Calculated properties

Task: estimate the PBEsol result for Ba2Fe2Rh2As3P (C2).
Answer: θD from elastic constants 320.4 K

Task: estimate the PBEsol result for tristrontium aluminate (Sr3Al2O6) (I4/mmm).
Answer: θD from elastic constants 550.2 K

Q: What does PBEsol give for In2B2AsSb3 (P-4m2)?
A: The θD from elastic constants is 250.3 K.

Q: What does PBEsol give for MoCu2 (I4/mmm)?
A: The θD from elastic constants is 391.2 K.